First-principles data

PBEsol+D3(BJ) predicts that BaAg$_{2}$O$_{2}$ in I4$_{1}$/amd has a volume of 17 Å^3/atom. DFT-PBEsol predicts that VWSi4 in P4/mmm has a volume of 13 Å^3/atom. DFT-PBEsol gives Ti$_{2}$Ni$_{2}$Sn in P4$_{2}$/mnm a volume of 14 Å^3/atom. DFT-PBEsol gives CsSnSe$_{3}$ in P$\bar{1}$ a volume of 35 Å^3/atom. hybrid DFT (HSE06) predicts that VCoGe in Pnma has a volume of 12 Å^3/atom. PET-OMat-S (machine-learned potential) predicts that NiPtLi$_{12}$ in P2/m has a volume of 16 Å^3/atom. DFT (r2SCAN) gives CdZn$_{4}$SeTe$_{4}$ in Imm2 a volume of 29 Å^3/atom. hybrid DFT (HSE06) predicts that CsTlSe$_{2}$ in I4/mcm has a volume of 35 Å^3/atom.